Computed values

ωB97X-D3(BJ) predicts that gaseous GaCl2(hfac)⁺ (doublet, cation of: dichloro(hexafluoroacetylacetonato)gallium) has a Ga Hirshfeld charge of 0.57 e, a Hirshfeld (stockholder) charge of each Cl atom of -0.11 e, a Hirshfeld charge on the hexafluoroacetylacetonato ligand of 0.64 e, a spin population (Hirshfeld) of the gallium atom of 0.01, a Hirshfeld atomic spin population of each Cl of 0.01 and a Hirshfeld spin population of the hexafluoroacetylacetonate ligand of 0.98. optB88-vdW//rev-vdW-DF2 gives the reaction Ir(cod)(Cp)* + O* → Ir(cod)* + cyclo[CH(O)CHCHCHCH]* on Ir(100) (cod: 1,5-cyclooctadiene) (remark: the same calculation in rev-vdW-DF2 missed its lab check; the path may rise further; the barrier may be too low, as DFT didn't follow the whole path; only an estimate, as no saddle converged) an E_act vs. separately adsorbed reactants of 0.14 eV.